First-principles data

compound	system	functional	remark	oxygen-17 quadrupolar coupling C_Q [MHz]
amorphous InGaZnO4	O atom (bonded to 1 In, 1 Ga and 1 Zn; 3.00 Å from the defect) at interstitial H (charge -1; as a hydroxyl; nearest metals Ga at 2.5 Å, Ga at 2.7 Å, In at 2.7 Å, Zn at 2.7 Å and Ga at 2.8 Å)	HSE06 on r²SCAN geometries	such values missed their lab check; a learned potential made the glass; it may ionize in a larger cell; metals trap two of the electrons, and in HSE06 such forms are almost never as stable as charge +1; includes a lasting rearrangement of the glass	4.58